We ran rev-vdW-DF2//r2SCAN+rVV10 on the removal of one surface atom as CO2(g) on 4H-SiC(000-1):H (one H per top C atom) following adsorption of 24.4 O per square nanometre (0.98 nm² supercell) (remark: not checked against measurements; a rebuilt layer, which a real surface needn't reach; an upper bound; on the hexagonally stacked one of this polytype's two terraces) and found that its E_rem, lowest value among the sites found, any ligands sourced from the surface is 4.70 eV. We ran RPBE//r2SCAN+rVV10 on the removal of one surface atom as GeI2(g) on initially clean Ge(100)-p(2×2) with buckled dimers after adsorption of 9.4 I atoms per nm² (1.28 nm² supercell) (remark: not checked against measurements; a rebuilt layer, which a real surface needn't reach; an upper bound) and found that its E_rem, lowest value among the sites found, any ligands sourced from the surface is 0.13 eV. When the removal of one surface atom as SiF2(g) on F-covered Si(111) at 10.4 F atoms/nm², starting from the clean (2×2) reconstruction with adatoms and rest atoms (1.53 nm² supercell) is calculated with rev-vdW-DF2//r2SCAN+rVV10 (remark: not checked against measurements; a rebuilt layer, which a real surface needn't reach; an upper bound), the E_rem, lowest value among the sites found, any ligands sourced from the surface is 1.91 eV.